Calculated properties

[DFT (r2SCAN)] SnAg2GeBr6 (space group R3): formation energy = -0.7 eV per atom
[r²SCAN+SOC] Mn2Mo (space group I4/mmm) (remark: doubtful): density of states within about 0.2 eV of the Fermi level = 0.919 states/eV per atom, largest spin moment on one atom = 3.264 μB, largest orbital moment on one atom, in size = 0.008 μB
[hybrid DFT (HSE06)] Cd4MgSe2Te3 (space group R3m), under an applied pressure of 4 GPa: volume = 30 Å³ per atom
[DFT-PBEsol] strontium hexafluorozirconate (space group Fm-3m) (remark: doubtful): mean electron effective mass = 3.11 electron masses
[TM] Fe4RuV (space group F-43m), at the lattice parameters of TaRuFe4 (remark: doubtful): density of states within about 0.2 eV of the Fermi level = 1.210 states/eV per atom, spin polarisation near the Fermi level = -25.83 %, largest spin moment on one atom = 1.895 μB
[DFT (r2SCAN)] Pb7Pd5 (space group I4mm), at the lattice parameters of Pd5Sn7 (remark: without LO-TO splitting): highest zone-center phonon frequency = 196 cm⁻¹
[N12] AuBiS2 (space group R-3m): calculated band gap = 0.8 eV
[DFT-PBEsol] AlIn3N2As2 (space group C2) (remark: without LO-TO splitting): highest zone-center phonon frequency = 647 cm⁻¹
[rigid-ion Morse (force field)] ZnMgO2 (space group Cmmm): volume = 12 Å³ per atom
[DFT (r2SCAN)] PtPdF6 (space group R-3): formation energy = -1.4 eV per atom
[HSE06+D3(BJ)] GeSnS3Te (space group P3m1): formation energy = -0.3 eV per atom
[vdW-DF] AlGaIn3N5 (space group R3m): calculated smallest direct gap = 0.466 eV